Computed values

compound; symmetry; system; theory; total energy minus that of the R3m configuration in which 33% of pairs are unlike [meV per atom]
KBiSTe; R3m; R3m order with 50% unlike pairs; DFT-r2SCAN; 19.30